additional yttrium atom in the amorphous Ti37Al27C36 matrix, initially placed in the largest voids and relaxed, averaged over sites by r2SCAN meta-GGA (remark: a learned potential made the glass) → magnetic moment of Y at the saddle point of the lowest-barrier hop 0.0 μ_B, nearest-neighbour distance of Y at the saddle point of the lowest-barrier hop 2.55 Å